DFT (PBE) run on tetragonal PbAg₂GeSe₄ (#82) (remark: doubtful: it includes the strain energy of another functional's geometry) finished: formation energy from the elements = -0.2 eV atom⁻¹
DFT (PBE) run on cubic Cd₃Ta (#221) finished: density of states N(E) averaged over approximately EF ± 0.2 eV = 0.385 states/eV per atom, average vF = 5.202 10⁵ m/s